Simulation summary

1212-type CaCu2O7Sr2Tl by r2SCAN meta-GGA -> absolute value of eQV_zz/h at the copper nucleus 49.6 MHz, highest-frequency Cu NQR line 24.8 MHz
Al2GaMgPd4 [R-3m, #166] by r2SCAN meta-GGA -> absolute value of eQV_zz/h at the gallium nucleus 4.34 MHz, highest-frequency Ga NQR line 2.17 MHz, electric field gradient V_zz at Al 0.12 ×10²¹ V/m², Al-site field-gradient asymmetry parameter 0.00, absolute value of eQV_zz/h at the aluminum nucleus 0.426 MHz, highest-frequency Al NQR line 0.128 MHz